DFT results

HISS predicts that near-interface oxygen vacancy in a-SiO2/a-InGaZnO4, structural model 2 (interface 1, depth 3.2 Å into a-InGaZnO4, CN(Ga) = 2, CN(Zn) = 1) (remark: one site in one model; shallow levels aren't counted; a nearby site is lower; a lower state of another sort isn't counted; a lower structure may be missing) has a stable charge state at the VBM of amorphous InGaZnO4 of 2 e and a most stable charge state when E_F lies at the CBM of a-InGaZnO4 of 0.00 e.
HISS predicts that Cu substituting for Ga near the a-Al2O3/a-InGaZnO4 interface (1.9 Å into the a-InGaZnO4 from interface 1) (remark: one site in one model; shallow levels aren't counted; includes a wider rearrangement of the stack; its depth differs with its charge) has a stable charge state at the VBM of amorphous InGaZnO4 of 2 e and a most stable charge state when E_F lies at the CBM of a-InGaZnO4 of -1 e.
DFT (r2SCAN) predicts that an O vacancy near the interface of amorphous HfO2 on amorphous InGaZnO4 (6.5 Å into the amorphous InGaZnO4 from interface 2, at a site bonded to 1 Ga + 1 In + 1 Zn) (remark: one site in one model; shallow levels aren't counted; a nearby site is lower; a lower state of another sort isn't counted; a lower structure may be missing) has a stable charge state at the VBM of amorphous InGaZnO4 of 2 e and a most stable charge state when E_F lies at the CBM of a-InGaZnO4 of 0.00 e.